Calculations on Fe3CoNi2B6 in Amm2 with MACE-MPA-0 (machine-learned potential) (remark: without LO-TO splitting) yield an ω_max(Γ) of 717 cm⁻¹.

Calculations on Fe3Co2Ni intermetallic in P4/mmm with SevenNet-l3i5 (machine-learned potential) (remark: doubtful: it relaxed to a cell whose proportions differ from the given one's by over 8%) yield a V/N of 11.5 A^3/atom.

Calculations on B2CoSi12 in Imma with DFT (PBE) yield a ΔHf of 0.29 eV per atom.

Calculations on the tin silicide SnSi3 in R3m with hybrid DFT (HSE06) yield a calculated minimum direct energy gap of 0.873 eV.

With DFT (PBEsol), we obtain for Zn2GaAl3O8 in Cm (+2% uniaxial strain along [010]) a V/N of 10.1 A^3/atom.

With PET-OMAD-S (machine-learned potential), we obtain for GeO5W in Amm2 (remark: without LO-TO splitting) an ω_max(Γ) of 875 cm⁻¹.

With PET-MAD-S 1.6 (machine-learned potential), we obtain for Ge5Se6Sn in Pm (remark: without LO-TO splitting) an ω_max(Γ) of 198 cm⁻¹.

In the lab, unstrained AlAs (zincblende, F-43m) shows a band gap of 2.15 eV (300 K, indirect). With hybrid DFT (HSE06), we obtain for the aluminum arsenide AlAs in P63mc (lattice parameters set to AlP values) a calculated band gap of 2.40 eV.

With DFT-LDA, we obtain for BaO6SnTiZr in F-43m (remark: doubtful) a me* of 0.62 m₀.

With DFT (PBEsol), we obtain for Pb6Sn2Se3Te5 in Amm2 (+1% biaxial strain in the (001) plane) a V/N of 31.5 A^3/atom.

With DFT (PBE), we obtain for the sodium titanium oxide Na2TiO3 in C2/c (uniaxial strain ε = +1% along [001]) a direction-averaged hole mass mh (harmonic mean) of 1.469 m₀.

With DFT (PBEsol), we obtain for InAlO3 in R32 (-1.5% uniaxial strain along [1-100]) a unit cell dimension a of 5.142 Å, a length of lattice vector c of 13.66 Å, a volumetric mass density of 5.983 g/cm3, an avg. NN distance rNN of 1.962 Å, a minimum first-shell distance around O of 1.907 Å and a longest O bond length in the first coordination shell of 2.080 Å.